Computed values

* ZnInSn (space group F-43m), (110) surface, 9.3 Å film: r²SCAN+rVV10 surface energy σ 0.64 J/m²
* orthorhombic GaLuO3 (100) surface, 8.3-Å-thick slab: MACE-MPA-0 (machine-learned potential) surface energy σ 1.28 J/m²
* orthorhombic Rh5V (010) surface (space group Cmmm), 22.5-Å-thick slab: LDA (VWN) (remark: doubtful: it includes the strain energy of another functional's geometry) surface energy σ 2.70 J/m²
* CdHg2STe2 (space group Cmc21), (100) surface, 13.3 Å film: PET-OMat-S (machine-learned potential) surface energy σ 0.08 J/m²
* tetragonal Au2BaInSn (110) surface (space group P4/nmm), 9.8-Å-thick slab: DFT-r2SCAN surface energy σ 0.63 J/m²
* orthorhombic Rh6Ti5V (001) surface (space group Immm), 6.0-Å-thick slab: DFT-r2SCAN surface energy σ 2.29 J/m²
* tetragonal Al3Mn (100) surface (space group P4_2/mnm), 12.4-Å-thick slab: DFT-HSE06 (remark: doubtful: it includes the strain energy of another functional's geometry) surface energy σ 1.12 J/m²
* orthorhombic MgNiSn2 (100) surface (space group Cmmm), 11.5-Å-thick slab: GAM (remark: doubtful: it includes the strain energy of another functional's geometry) surface energy σ 0.62 J/m²
* orthorhombic In2STe2 (100) surface (space group Imm2), 4.4-Å-thick slab: DFT-r2SCAN surface energy σ 0.28 J/m²
* InBiO2 (space group P63/mmc), (10-10) surface, 8.7 Å film: r²SCAN+D3(BJ) (remark: doubtful: it includes the strain energy of another functional's geometry) surface energy σ 0.90 J/m²
* AuCu3-type In3Yb (111) surface, 5.3-Å-thick slab: DFT-r2SCAN surface energy σ 0.70 J/m²
* hexagonal KPZn (11-20) surface (space group P6_3/mmc), 10.1-Å-thick slab: DFT-PBEsol surface energy σ 0.60 J/m²
* Au3Ag3In2 (space group P3m1), (11-20) surface, 5.9 Å film: DFT-PBEsol surface energy σ 0.79 J/m²
* BaCaZnBi2 (space group Cmc21), (100) surface, 7.1 Å film: PET-OMat-S (machine-learned potential) surface energy σ 0.51 J/m²
* rhombohedral hafnium indium carbide (11-20) surface (space group R3m), 9.8-Å-thick slab: vdW-DF (remark: doubtful: it includes the strain energy of another functional's geometry) surface energy σ 2.11 J/m²
* orthorhombic CoCu2Ni3 (100) surface (space group Pmn2_1), 7.4-Å-thick slab: DFT-PBEsol surface energy σ 2.46 J/m²